Formula, Symmetry, Theory, Calculated onset above band gap [eV], Onset of direct absorption at 10 per μm [eV], Direct absorption at 589 nm [per μm], Efficiency of an ideal solar cell 0.5 μm thick by direct absorption [%]
CoAlTeO6, C2/c, r²SCAN+U shifted to the HSE06 gap, 0.08, 2.49, 0.00, 14.6
BaNiPdO4, Imma, r²SCAN+U shifted to the HSE06 gap, 0.43, 3.01, 0.00, 11.5